Calculated properties

According to r2SCAN+rVV10, a neutral P atom on Si's site in H-covered Si(001)-2×1, strained by +3.0% in its plane (2.51 nm² cell) (remark: this method missed its lab check) has a segregation energy from the ninth atomic layer to the sixth atomic layer (negative if favourable) of -0.03 eV and a segregation energy from the ninth atomic layer to the top atomic layer, with that site's H gone to the gas as ½ H2 (negative if favourable) of -0.45 eV.
At the HSE06 ΔSCF on r2SCAN+rVV10 geometries level, a C atom (in C10H23MoN3; bonded to 2 H and N) of the adsorbed product of the step O-Mo(NtBu)2(NMe2)* + O → O-Mo(NtBu)2(NMeCH2)* + OH (earlier: Mo(NtBu)2(NMe2)2 binds at O-H and loses NMe2 as HNMe2) on (101) surface of α-cristobalite SiO2 with a single-silanol density of 4.9 nm⁻² (adsorbate coverage of 0.61 per nm²) (remark: not checked against measurements; the product may have lower forms; less sure, as electrons probably drifted into a level that the hole pulls down) shows a core-level C 1s binding-energy shift (relative to C bonded to 3 H and N in gaseous Mo(NtBu)2(NMe2)2) of 0.01 eV.